Q: What does PBE0 give for a C atom occupying a Si lattice site paired with an interstitial Li atom in low quartz (silica) (remark: C_Si–Li_i can rearrange into a lower defect; the host may rearrange around Li_i(-1))?
A: The binding energy (positive if they attract) (C_Si(0) + Li_i(-1) → C_Si–Li_i(-1)) is 2.10 eV.

Task: estimate the HSE result for a F atom occupying an O lattice site paired with a F atom occupying an O lattice site in wurtzite beryllium oxide (space group P63mc, No. 186) (remark: F_O–F_O(-4) may not be converged; the host may rearrange around F_O–F_O(-4); some electrons of F_O(-3) may be the host's own).
Answer: binding energy (positive if they attract) (F_O(-3) + F_O(-1) → F_O–F_O(-4)) 1.22 eV

Task: estimate the HSE result for a Mg atom occupying a B lattice site paired with a B vacancy defect in h-boron nitride (remark: Mg_B–v_B(-4) may not be converged; Mg_B–v_B can rearrange into a lower defect; v_B(-3) may not be converged; v_B can rearrange into a lower defect).
Answer: binding energy (positive if they attract) (Mg_B(-1) + v_B(-3) → Mg_B–v_B(-4)) 0.24 eV

Q: What does PBE0 give for C on N's site next to Ti on Si's site in β-Si3N4 (space group P63/m)?
A: The binding energy (positive if they attract) (C_N(+1) + Ti_Si(0) → C_N–Ti_Si(+1)) is -0.27 eV, the binding energy (positive if they attract) (C_N(0) + Ti_Si(0) → C_N–Ti_Si(0)) is -0.39 eV, the binding energy (positive if they attract) (C_N(-1) + Ti_Si(0) → C_N–Ti_Si(-1)) is 0.05 eV and the binding energy (positive if they attract) (C_N(-1) + Ti_Si(-1) → C_N–Ti_Si(-2)) is -1.18 eV.